First-principles data

Task: estimate the r²SCAN with independent particles and HSE06's gap, at 157 nm result for MgSiF6 [#148] (gap: HSE06, wavelength: 157, thickness: 500).
Answer: refractive index at 157 nm, if that lies below the direct gap 1.42 and birefringence at 157 nm, if that lies below the direct gap 0.001

Q: What does PET-OMat, harmonic, on a structure that the potential relaxed and DFT didn't give for CrMnAsF [#59]?
A: The lowest optical phonon at Γ (negative if imaginary) by a learned potential is 51 cm⁻¹, the highest phonon at Γ without the LO shift by a learned potential is 369 cm⁻¹, the lowest phonon among the waves that double the cell (negative if imaginary) by a learned potential is 28 cm⁻¹, the most imaginary phonon (negative, or 0 if there is none) by a learned potential is 0 cm⁻¹, the top of the phonon spectrum by a learned potential is 369 cm⁻¹ and the mean phonon frequency by a learned potential is 164 cm⁻¹.

Q: What does r2SCAN give for Mn3FeIr2 [#1]?
A: The formation energy is -0.28 eV per atom.

Task: estimate the r2SCAN result for Co7Ni [#225].
Answer: density 9.10 g/cm³, energy above competing phases 17 meV/atom, cohesive energy 4.71 eV/atom and states at Fermi level 0.77 per eV per atom